First-principles data

formula; symmetry; case; functional; remark; result
SiCl4 on clean α-Al2O3(0001); -; molecular adsorbate, areal density 0.73 nm⁻²; r2SCAN+rVV10; "not checked against measurements; at best metastable, as a reacted form is lower in r2SCAN+rVV10"; adsorption energy, negative when adsorption is favourable -0.71 eV
α-quartz SiO2; P3221; Pd interstitial defect, lowest-energy structure on the migration pathway; DFT-HSE06; "a rival form or path lies close; the supercell may bias an open shell's anisotropy; not checked against measurements"; "lowest of the three principal elastic dipole components, charge +1, Fermi level pinned to the VBM (positive = lattice dilation) 1.0 eV; middle principal elastic dipole moment at charge +1, Fermi level at VBM (sign convention: positive expands the crystal) 1.8 eV; largest elastic dipole eigenvalue at charge +1, Fermi energy at the valence-band maximum (positive if the lattice expands) 5.5 eV"
cubic diamond (C); -; complex formed by a substitutional As dopant and a substitutional Al dopant, lowest-energy configuration for each charge state; DD-r2SCAN; the pair may not be bound; "relaxation volume (charge state +1, electron reservoir at the VBM) 18.6 Å^3; ΔV_rel (q = +1, EF = EC) 19.5 Å^3; strain derivative of the defect formation energy, dE_f/dε, for biaxial tension in the (001) plane, q = +1, EF at the VBM -972 meV/%; rate of change of the formation energy with uniaxial-stress tensile strain along [110], q = +1, Fermi energy at the valence band edge, lowest value over orientations -602 meV/%; upper limit over orientations of the formation energy vs. tensile strain slope, uniaxial stress along [110], charge +1, Fermi energy at the valence band edge -360 meV/%"
self-trapped holes (a peroxide at charge +2) in amorphous In-Zn oxide (In:Zn = 1:1); -; on atoms within a few Å of an O site at the top of the valence band, originally bonded to Zn at 1.90 Å, Zn at 1.92 Å, In at 2.13 Å; DD-PBE0; "a learned potential made the glass; not checked against measurements, and a related check on crystals missed; one site in one model; includes a lasting rearrangement of the glass"; "(2+/0) defect level below the bottom of the conduction band 1.53 eV; (2+/0) defect level above the top of the valence band 1.09 eV"
interstitial H near the interface of h-BN on monolayer MoS2; -; 3.6 Å into the h-BN from interface 2, bonded to 1 N at charge +1, bonded to 2 B at charge -1; r2SCAN+rVV10; "one site in one model; one charge is only metastable; includes a wider rearrangement of the stack; not converged with the cell's size; the same calculation in HSE06 missed its lab check"; "ε(+1/0) − E_VBM (monolayer MoS2) 2.85 eV; ε(+1/-1) − E_VBM (monolayer MoS2) 2.21 eV"
O_i in a-In-Zn-O (In:Zn = 1:3); -; at a site where it rests at charge 0 as a peroxide ion, with O bonded to Zn at 2.06 Å, Zn at 2.06 Å, In at 2.40 Å, and O bonded to Zn at 1.96 Å, Zn at 2.16 Å, Zn at 2.24 Å, Fermi level at the conduction band minimum, against ½O2; DFT-HSE06; "a learned potential made the glass; not checked against measurements, and a related check on crystals missed; one site in one model"; formation energy in charge state 0 0.76 eV
Pca2_1 HfO2 (100) slab in vacuum (6 cation layers); -; polar axis c, 1×2 cell, bare, doped with 1 Al for Hf and 1 interstitial H per 51 Å² cell, dopants in the outermost cation layer; one-shot HSE06 on r2SCAN+rVV10 orbitals and geometries; "not checked against measurements; the doped film is only metastable"; dissolution energy of aluminium from α-alumina and H2O, with monoclinic HfO2 as by-product -1.141 eV per Al
InGaZnO4 (amorphous, quench rate = 3 K/ps); -; "Ga atom (bonded to 4 O; 3.69 Å from the defect) at an O vacancy (charge 0; the missing O was bonded to 1 In, 1 Ga and 2 Zn; nearest metals Ga at 1.7 Å, Zn at 1.7 Å, In at 2.6 Å, Zn at 2.8 Å and Ga at 3.7 Å)"; DFT-r2SCAN; "such values missed their lab check; a learned potential made the glass"; "nuclear quadrupole coupling constant C_Q of ⁷¹Ga 5.4 MHz; ηQ 0.62"
tetragonal (P42/nmc) ZrO2 with Al on 3.12% of the cation sites and Ta on 3.12% of the cation sites; -; stress-free, one quasi-random Zr30AlTaO64 cell; DFT (LDA); not checked against measurements; orientationally averaged ε∞ 5.56
amorphous In-Ga-Zn oxide (In:Ga:Zn = 10:1:1); -; "In atom (bonded to 6 O; 3.72 Å from the defect) at interstitial H (charge -1; as H on metal; nearest metals In at 1.8 Å, In at 2.1 Å, In at 2.9 Å, In at 2.9 Å and In at 3.2 Å)"; LAK on r2SCAN geometries; "such values missed their lab check, which had only other elements; a learned potential made the glass; usually not the lowest form at this charge"; indium-115 quadrupolar coupling C_Q -165 MHz
bare Rh(111) slab; -; "Si atom (in C2H6ClSi; bonded to 2 C and Cl, and to Rh of the surface) of reacted SiMe2Cl2 (split into C2H6ClSi (on Rh) and Cl (on Rh)), surface coverage 1.01 nm⁻²"; r2SCAN ΔSCF on r2SCAN+rVV10 geometries; "its lab check passed, but had no case like this; other products may be lower"; Si 2p3/2 XPS peak position on a Fermi-referenced binding-energy scale calibrated with one measured line 99.95 eV
rock salt Al0.67Sc0.33N with O on 12.5% of the anion sites and compensating vacancies on 4.17% of the cation sites; -; stress-free, one quasi-random Al30Sc16N42O6 cell; DFT-PBEsol; the same calculation in r2SCAN+rVV10 missed its lab check; energy relative to the wurtzite-type (B4) structure 21.2 meV per formula unit
Ti ad-cluster of 6 atoms on a freestanding MoS2 sheet one layer thick, lacking one in 16 of its top S atoms; -; minimum-energy configuration found, non-reacted with the surface; rev-vdW-DF2; "the same calculation in r2SCAN+rVV10 missed its lab check; each separated part has a vacancy of its own; rests on an intact structure that is metastable against reacting with the surface; the flat form isn't level"; "energy gain per atom on clustering of isolated adatoms (positive if clustering is favourable) -1.19 eV; energy cost of splitting off one atom as an isolated adatom -1.18 eV; dissociation energy into adsorbed 4-atom and 2-atom clusters -0.22 eV; dissociation energy into adsorbed 3-atom and 3-atom clusters 0.77 eV"
gas-phase ion-pair formation e⁻ + HfCp2H2 → HfCpH2⁺ + Cp⁻ + e⁻; -; -; B2GP-PLYP-D3(BJ)//ωB97X-D3(BJ); not checked against measurements; thermochemical onset at 0 K 9.57 eV
gaseous SiCl3(OiPr); -; name: trichloro(isopropoxy)silane; ωB97M-V//ωB97X-D3(BJ); -; "contribution of chlorine 3p atomic orbitals to the molecular orbital holding the excess electron in the relaxed anion 38 %; contribution of silicon 3s atomic orbitals to the molecular orbital holding the excess electron in the relaxed anion 29 %; contribution of silicon 3p atomic orbitals to the molecular orbital holding the excess electron in the relaxed anion 24 %; residual weight of the relaxed anion's extra-electron orbital after projecting out the occupied free-atom shells 4 %; root-mean-square (RMS) radius of the orbital occupied by the extra electron in the geometry-optimized anion 2.1 Å"
aqueous cleavage of the Sn-O bond of Sn(CH3)(OH)2-OSn(OH)2CH3 (a cluster model of a tin-oxo resist) by HO2⁻ (keeping its O-O bond); -; plus 3 explicit H2O, etchant conc. 1 M, route beginning with attachment of the incoming group to the metal; ωB97M-V/SMD//B3LYP-D4; "this method missed its lab check; includes the metal's uptake of water; the metal may hold too few waters; forms with a further bridge, which can be much lower, were left out"; "ΔEel(separated reactants → reactant complex) -106.5 kJ mol⁻¹; ΔE‡_el (separated reactants → TS1, Sn-O bond formation) -90.7 kJ mol⁻¹; ΔEel(INT1, bond intact, new non-aqua ligand on the metal) vs. separated reactants -102.5 kJ mol⁻¹; ΔE_elec of transition state TS2 (2-fold H transfer) vs. separated reactants -77.3 kJ mol⁻¹; electronic energy of the second intermediate (bond intact, new non-water ligand on the metal) relative to separated reactants -126.1 kJ mol⁻¹; electronic energy of the exit-channel complex relative to the separated-reactant asymptote -99.2 kJ mol⁻¹"